Compound; Space group; Case; Theory; Remark; Result
clean GaAs(111)B-(2×2) surface; -; reaction Zn(C2H5)2(g) → ZnC2H5* + C2H5* (dissociative adsorption) at two atoms of one trimer (bare As and bare As), lateral cell area of 1.66 nm²; rev-vdW-DF2//r2SCAN+rVV10; r2SCAN+rVV10 missed its lab check on barriers; "activation barrier (from the adsorbed state) 0.73 eV; transition-state energy (relative to the separated reactants) 0.32 eV; reverse barrier 1.34 eV; overall barrier (largest rise from any state to a later one) 0.73 eV"
a-HfO2 between two TiN(001) contacts; -; "Ti atom (bonded to 6 N at 2.08 to 2.37 Å; bonded to the added N; in the electrode's outer plane) at N on O's site (2.4 Å into the amorphous HfO2 from the electrode's outer plane) in a stack"; PBEsol ΔSCF on r2SCAN geometries; "atoms' shifts narrowly missed their lab check; one small model of the interface; the stack has a lower, rebuilt form; includes a wider rearrangement of the stack"; "core-level Ti 2p3/2 binding energy (from the Fermi level, calibrated to one measured line) 455.62 eV; core-level Ti 2p binding-energy shift (relative to the mean line inside the electrode without the defect) 0.00 eV; initial-state part of the Ti 2p shift (relative to the mean line inside the electrode without the defect) 0.03 eV; final-state (screening) part of the Ti 2p shift (relative to the mean line inside the electrode without the defect) -0.03 eV"
Si(001)–Si4O5N2 interface; -; "Si atom (bonded to 2 O at 1.62 to 1.67 Å and 1 N at 1.75 Å; 1.4 Å from the defect's centre; 3.4 Å into the amorphous Si4O5N2 from the interface) at an O vacancy (charge 0; 4.7 Å into the amorphous Si4O5N2 from the interface) in a stack"; r2SCAN ΔSCF on HSE06 geometries; "atoms' shifts narrowly missed their lab check; one small model of the interface; a final state kept from drawing electrons into an empty level; the frozen core made Si's shifts 12% too large in test molecules; includes this model's interface dipole"; core-level Si 2p binding-energy shift (relative to the mean line inside the Si without the defect) 2.92 eV
c-silicon; -; Pt_{Si}-As_{Si} complex, total magnetic moment 1 μB for q = 0 and 2 μB for q = -1; r2SCAN meta-GGA; "the spin is unsure; one charge would lose its carrier to a band; such energies were too low in their lab check"; "vertical photoionization energy (electron release from charge -1) 0.07 eV; vertical emission energy if radiative (hole capture at charge -1) 0.70 eV"
elementary step NbCl5* → NbCl4* + Cl* on NbSi2(10-12) (Si termination) with CH3 pre-adsorbed at 6.5 per nm²; -; lateral cell area: 1.53 nm²; rev-vdW-DF2; "this method missed its lab check on clean surfaces' barriers; the surface itself rearranges; the layer rearranges into a higher form than its reference, and a lower one may exist; may include a further rebuilding of the surface; getting through the layer probably has a higher barrier; it binds differently on the clean surface"; energy of the transition state less that on the clean surface, both relative to the gas 2.29 eV
amorphous In-Zn-O with In:Zn = 1:2; -; "Zn atom (bonded to 4 O; 3.79 Å from the defect) at an O vacancy holding two H (charge +2; as one H on metal and a hydroxyl; the missing O was bonded to 2 In and 2 Zn; nearest metals In at 2.1 Å, Zn at 2.1 Å, Zn at 2.4 Å, In at 2.8 Å and Zn at 3.0 Å)"; r2SCAN meta-GGA; "not checked against measurements; a learned potential made the glass; without the cell's charged background, about 0.2 eV higher per unit of positive charge; with the core hole its sign may differ"; "initial-state Zn 1s binding-energy shift (relative to its element's mean in the defect-free film) 0.15 eV; initial-state Zn 1s binding-energy shift (relative to the same atom without the defect) 0.14 eV"
Si2H6 on the CO-modified Mo3Si(110) slab (silicon termination, initial CO surface density 3.0 per nm²); -; lateral cell area: 1.35 nm²; r2SCAN+rVV10//rev-vdW-DF2; "the same calculation in rev-vdW-DF2 missed its lab check on clean surfaces; an adsorbate has partly split"; "adsorption energy (negative if bound) -1.87 eV; change in adsorption energy from the clean surface (positive if weaker) -0.01 eV"
the gas-phase protolysis Co(Me-amd)2 + N2H4 → Co(Me-amd)(NH2NH) + HMe-amd; -; HMe-amd: N,N'-dimethylacetamidine, Me-amd: N,N'-dimethylacetamidinate; ωB97M-V//ωB97X-D3(BJ); -; "Eckart tunneling factor at the highest transition state (100 °C) 1; Eckart tunneling factor at the highest transition state (200 °C) 1; Eckart tunneling factor at the highest transition state (300 °C) 1; Eckart tunneling factor at the highest transition state (400 °C) 1"
the reaction Si3H8* → SiH3SiH2* + SiH3* on Ni/Si-terminated NiSi(111) precovered with 1.9 dmap per nm²; -; 1.54 nm² cell, dmap: 1-dimethylamino-2-propoxide; RPBE//rev-vdW-DF2; "an adsorbed state may be short-lived; it may split as it lands; the layer has a lower arrangement that the search missed; getting through the layer probably has a higher barrier; only an estimate, as no saddle converged; the reactant is unbound in this method, so this means little"; activation barrier from the adsorbed reactant 1.51 eV
the gas-phase protolysis Pt(CH3)(NH2)(cod) + NH3 → Pt(NH2)2(cod) + CH4; -; cod: 1,5-cyclooctadiene; transition-state theory with Eckart tunneling on PBE0-D3(BJ)//ωB97X-D3(BJ); the same calculation in ωB97M-V missed its lab check on rates; "log10 of the rate constant in cm³ molecule⁻¹ s⁻¹ (100 °C, high-pressure limit) -38.1; log10 of the rate constant in cm³ molecule⁻¹ s⁻¹ (200 °C, high-pressure limit) -33.3; log10 of the rate constant in cm³ molecule⁻¹ s⁻¹ (300 °C, high-pressure limit) -29.9; log10 of the rate constant in cm³ molecule⁻¹ s⁻¹ (400 °C, high-pressure limit) -27.5"
Zn diffusion along the (21-31) twin boundary in hcp Ru; -; -; GGA-PBEsol; the same calculation in r2SCAN missed its lab check; segregation energy from its most stable site in bulk Ru (negative if bound) -0.68 eV
4H-silicon carbide; -; V_{C}-P_{Si} complex, hexagonal (h) Si site and quasicubic (k) C site, spin moment 0 μB (q = +3) and 1 μB (q = +2), metastable at q = +2; HSE06 hybrid DFT; the pair isn't bound at some charges; "transition level above valence band (+3/+2) 0.65 eV; transition level below conduction band (+3/+2) 2.50 eV"
Si0.5Ge0.5(100)-(2×1), with one H on each dimer atom; -; "C atom (in C6H18AlN3; bonded to 3 H and N; C-N 1.49 Å; one of 2 alike) of reacted Al(NMe2)3 (inserted into a surface Ge-Si bond), coverage 0.82 per nm²"; HSE06 ΔSCF on r2SCAN+rVV10 geometries; "its lab check passed, but had no case like this; one random arrangement of the alloy; other products may be lower"; core-level C 1s binding energy (from the vacuum level of the adsorbate-free surface, calibrated to one measured line) 290.62 eV
cubic SrTiO3 (Pm-3m) doped with Sn on 3.7% of the Ti sites (6.2×10²⁰ cm⁻³); -; neutral dopants on a regular lattice, r2SCAN cell of the dopant-free crystal, SOC off; r2SCAN meta-GGA; "not checked against measurements; forms that distort the whole host were lower"; number of free carriers per dopant in the host's bands 0.00
gas-phase dissociative ionization e⁻ + PMe2(tBu) → PMe(tBu)⁺ + CH3 + 2 e⁻; -; -; B2GP-PLYP-D3(BJ)//ωB97X-D3(BJ); not checked against measurements; thermochemical threshold energy at 0 K 10.34 eV
clean nickel (111) surface; -; ordered monolayer of the alkyne C8H6 (R-C≡CH → RCC* + ½ H2, R = phenyl), 3.21 molecules/nm², 1 per cell; rev-vdW-DF2; "this kind of calculation missed its lab check; such tilts were far too large"; tilt of the tails from the surface normal 41 degrees
polar orthorhombic (Pca21) Hf0.5Zr0.5O2 with Lu on 6.25% of the cation sites and compensating vacancies on 1.56% of the O sites; -; clamped to the polar phase's (001) plane at +2% biaxial strain, in its own lowest orientation, one quasi-random Hf15Zr15Lu2O63 cell; r2SCAN+rVV10; not checked against measurements; "shortest edge of the pseudocubic cell 4.993 Å; middle edge of the pseudocubic cell 5.152 Å; longest edge of the pseudocubic cell 5.360 Å"
gaseous MnCp(CO)(PF3)⁺; -; cation of: carbonyl(cyclopentadienyl)(trifluorophosphine)manganese; ωB97M-V//ωB97X-D3(BJ); a ground state's spin is unsure; ground-state spin multiplicity 4
initially bare tetragonal SrTiO3(001), TiO2-ended, after replacing 7.4 O per nm² by 2 F each; -; 1.21 nm² cell; r2SCAN+rVV10; "a rebuilt layer, which a real surface needn't reach; from a provisional projection; the slab may be too thin"; "mean ICOHP of the intact back bonds to O before the modification (surface Sr bonded to 1 F of the added atoms) -0.57 eV; mean ICOHP of the intact back bonds to O after the modification (surface Sr bonded to 1 F of the added atoms) -0.55 eV"
baddeleyite-type hafnia; -; W_{Hf}-Sc_{Hf} complex, charge +2, spin 1/2, about C1 symmetry, nucleus: O with 3 Hf at 2.04 to 2.18 Å, 2.74 Å from the atom with the most spin; DD-PBE0 on HSE06 geometries; the sign means little, as η is near 1; quadrupole coupling eQVzz/h of ¹⁷O -1.43 MHz
aqueous-phase scission of the titanium–oxygen bond in Ti(OH)F2-OTi(OH)3 (a molecular model for TiO2) by HF; -; 3 extra explicit H2O, [etchant] = 1 M, incoming ligand coordinates to the metal first; r2SCAN-D4/SMD//B3LYP-D4; "this method missed its lab check; no saddle was found, so a constrained structure stands in for it; includes the metal's uptake of water; the metal may hold too few waters; forms with a further bridge, which can be much lower, were left out"; Gibbs energy of the second transition state relative to the separated reactants (Ti-O breaks, 25 °C) 10.6 kJ/mol
[Co(CH2N5)2(OH)(H2O)]⁻ anion in water; -; "tetrahedral, quartet, ligand bound by 2 ring N; ligand, in any protonation state: 5-aminotetrazolate"; ωB97M-V/SMD//B3LYP-D4 with 12 explicit outer waters; -; total intrinsic atomic orbital charge on the outer waters -0.32 e
amorphous In-Ga-O with In:Ga = 1:1; -; In atom (bonded to 5 O at 2.09 to 2.18 Å), pristine structure from quench run 6; r2SCAN meta-GGA; "such values missed their lab check, which had only other elements; a learned potential made the glass"; "quadrupole coupling C_Q of ¹¹⁵In -121 MHz; field-gradient asymmetry η 0.72"
amorphous In-Ga-O with In:Ga = 2:1; -; "In atom (bonded to 6 O; 2.65 Å from the defect) at an O vacancy holding two H (charge +2; as one H on metal and a hydroxyl; the missing O was bonded to 1 In and 2 Ga; nearest metals Ga at 2.0 Å, Ga at 2.1 Å, In at 2.4 Å, In at 3.0 Å and Ga at 3.7 Å)"; LAK on r2SCAN geometries; "such values missed their lab check, which had only other elements; a learned potential made the glass"; quadrupole coupling C_Q of ¹¹⁵In 252 MHz
rutile GeO2; P42/mnm; Ni on Ge's site, net spin 0 μB at charge 0 and 1 μB at charge -1; DD-r2SCAN; such values missed their lab check; "vertical emission energy if radiative (electron capture at charge 0) 2.52 eV; vertical photoionization energy (electron release from charge -1) 4.59 eV; vertical emission energy if radiative (hole capture at charge -1) 0.41 eV; vertical photoionization energy (hole release from charge 0) 2.48 eV"
amorphous Ga-Zn-O with Ga:Zn = 5:1; -; "O atom (bonded to 3 Ga; 2.95 Å from the defect) at interstitial H (charge -1; as H on metal; nearest metals Ga at 1.5 Å, Zn at 2.2 Å, Ga at 2.7 Å, Ga at 3.0 Å and Ga at 3.3 Å)"; r2SCAN meta-GGA; "not checked against measurements; a learned potential made the glass; usually not the lowest form at this charge; includes a lasting rearrangement of the glass; without the cell's charged background, about 0.2 eV higher per unit of positive charge; with the core hole its sign may differ"; "initial-state O 1s binding-energy shift (relative to its element's mean in the defect-free film) -0.28 eV; initial-state O 1s binding-energy shift (relative to the same atom without the defect) -0.07 eV"
alpha-AlF3(11-20); -; reaction Al* + 3 F* + 2 SiBr4(g) → Al vacancy + AlFBr2(g) + 2 SiFBr3(g) at a top Al atom (originally bonded to 5 F), A = 1.39 nm² per surface cell; ωB97M-V//r2SCAN+rVV10; r2SCAN+rVV10 missed its lab check on which materials etch; overall reaction energy per atom removed 3.42 eV
one Hf atom on free-standing monolayer 1H-MoSe2 with two neighbouring empty Se columns; -; -; r2SCAN+rVV10; this method missed its lab check; "energy relative to the free atom (at the transition state for passing through) -5.73 eV; energy relative to bulk Hf (at the transition state for passing through) 0.96 eV; energy relative to an adatom on the pristine sheet (at the transition state for passing through) -3.41 eV"
fragmentation CHCC(a) → CH(a) + C2(a) on (10-11)-oriented ε-TaN with nitrogen termination; -; -; harmonic transition-state theory on r2SCAN+rVV10//rev-vdW-DF2; the same calculation in rev-vdW-DF2 missed its lab check on barriers; "log10 of the forward rate constant in s⁻¹ (200 °C) -1.4; log10 of the forward rate constant in s⁻¹ (300 °C) 0.9; log10 of the forward rate constant in s⁻¹ (400 °C) 2.6; log10 of the backward rate constant in s⁻¹ (300 °C, per site at unit coverages) -6.8"
rutile TiO2; P42/mnm; Ir on Ti's site, net spin 2 μB at charge +3 and 3 μB at charge +2; r2SCAN meta-GGA; "the spin is unsure; depends on the cell's size; the host also self-traps holes; such energies were too low in their lab check"; vertical photoionization energy (hole release from charge +3) 0.63 eV
O loss from RuO4* to give RuO3* and O* on the Al-terminated (100) facet of RuAl already carrying 16.7 H adatoms per nm²; -; lateral cell area: 1.07 nm²; r2SCAN+rVV10//rev-vdW-DF2; "the same calculation in rev-vdW-DF2 missed its lab check on clean surfaces' barriers; the saddle has no imaginary mode on a rigid slab; the surface itself rearranges; the layer rearranges into a higher form than its reference, and a lower one may exist"; "energy of the transition state relative to the gas-phase reactant -7.38 eV; energy of the transition state less that on the clean surface, both relative to the gas 0.14 eV"
amorphous phase of In-Ga-Zn-O with 5:1:6 cation stoichiometry; -; "O atom (bonded to 2 In and 2 Zn; 3.24 Å from the defect) at an O vacancy (charge +2; the missing O was bonded to 3 In; nearest metals In at 2.1 Å, In at 2.3 Å, In at 2.4 Å, In at 3.0 Å and In at 3.2 Å)"; r2SCAN meta-GGA; "not checked against measurements; a learned potential made the glass; without the cell's charged background, about 0.2 eV higher per unit of positive charge; with the core hole its sign may differ"; "initial-state O 1s binding-energy shift (relative to its element's mean in the defect-free film) 0.40 eV; initial-state O 1s binding-energy shift (relative to the same atom without the defect) 0.37 eV"